Computed values

rev-vdW-DF2//PBE0-D3(BJ) run on the gas-phase reaction cyclo[CH(SiH3)CHCHCHCH] → cyclo[C(SiH2)CHCHCHCH] + H2 (remark: not checked against measurements) finished: reaction enthalpy at 298 K = 160.0 kJ/mol
RPBE//PBE0-D3(BJ) run on the gas-phase reaction CF2CCHCCF → CFCCHCCF + F (remark: not checked against measurements) finished: reaction enthalpy at 298 K = 442.5 kJ/mol
CCSD(T)//ωB97X-D3(BJ) run on exchange reaction TaBr5(g) + SiH2Cl2(g) → TaHBr4(g) + SiHBrCl2(g) (remark: not checked against measurements) finished: reaction enthalpy at 298 K = 28.8 kJ/mol
ωB97M(2)//PBE0-D3(BJ) run on gas-phase reaction GaH2(nPr) → GaH + C3H8 (remark: not checked against measurements) finished: reaction enthalpy at 298 K = 46.2 kJ/mol